## K<sub>2</sub>VCl<sub>3</sub>F(010) surface (No. 71), film thickness 4.9 Å
HSE results
remark: not the ground state
surface energy: 0.22 J/m²

## Ir<sub>2</sub>Pt<sub>6</sub>GeSi<sub>7</sub> (No. 6), neutral Si monovacancy (VSi) (site 2 of 7), 32 atoms per supercell
r²SCAN results
mean outward shift of the defect site's first shell of neighbours: 0.001 Å
largest shift of a host atom: 0.119 Å

## Fe4Co3, (001) film, about 10 Å thick ({100} on the underlying cubic axes), with Mn for the outermost Fe
MS-B86bl results
work function: 3.60 eV

## ZrIrPtZn(100) surface (No. 119), film thickness 6.1 Å
BLYP results
work function: 3.42 eV

## Cu<sub>2</sub>SnTe<sub>3</sub>(010) surface (No. 44), film thickness 6.4 Å
r2SCAN+SOC results
ionization potential: 4.74 eV

## Ca8Rh (Fm-3m), (111) surface, 12.7 Å film
HISS results
remark: doubtful: it includes the strain energy of another functional's geometry
surface energy: 0.40 J/m²

## Zn<sub>2</sub>SnSe<sub>4</sub> (No. 111), neutral Zn interstitial (Zn<sub>i</sub>), vs. pure elements, 28 atoms/cell
LAK results
remark: doubtful: it includes the strain energy of another functional's geometry
formation energy: 0.68 eV

## Rb<sub>2</sub>SiAs<sub>2</sub> (No. 72), neutral Si interstitial (Si<sub>i</sub>), vs. pure elements, 30 atoms/cell
AM05 results
remark: doubtful: it includes the strain energy of another functional's geometry
formation energy: 1.85 eV